With HSE, we obtain for a pair made of S incorporated on the C sublattice and a N interstitial in 4H-SiC (4H polytype, charge 0, spin 1/2, on the hexagonal site of C, about C1 symmetry, nucleus: Si with 4 C at 1.88 to 1.89 Å and 1 Si at 2.63 Å, 2.63 Å from the atom with the most spin) (remark: this charge is never the stable one; the isotropic part lacks core polarization) an isotropic ²⁹Si hyperfine coupling a of 4.86 MHz and an axial ²⁹Si hyperfine coupling b (A∥ = a + 2b) of -2.37 MHz.